Task: estimate the DFT-PBEsol result for the (010) surface of Ti3VC2N2 in C2/m (7.5 Å film).
Answer: electron work function 3.69 eV

Q: What does DFT-PBEsol give for the CuThPO(1 0 1) surface in #129 (film thickness 10.5 Å)?
A: The electron work function is 4.03 eV.

Q: What does DFT (r2SCAN) give for the V₃C(0 1 0) surface in #62 (film thickness 16.4 Å)?
A: The electron work function is 4.01 eV.

Task: estimate the r2SCAN+rVV10 result for the delta-Al₃Pd₂(101̄0) surface (film thickness 7.3 Å).
Answer: electron work function 4.61 eV

Q: What does hybrid DFT (HSE06) give for the AlPdPtMg(1 1 0) surface in #216 (film thickness 17.4 Å)?
A: The electron work function is 4.45 eV.

Q: What does DFT-PBEsol give for the (100) surface of Sn2HgBi2 in P-1 (4.4 Å film)?
A: The electron work function is 4.10 eV.

Task: estimate the DFT (LDA) result for the NiMgN(1 1 0) surface in #123 (film thickness 13.2 Å).
Answer: electron work function 4.36 eV

Q: What does SOGGA give for the (0001) surface of Fe6ZrGe4 in R-3m (19.7 Å film) (remark: not the ground state)?
A: The electron work function is 4.97 eV.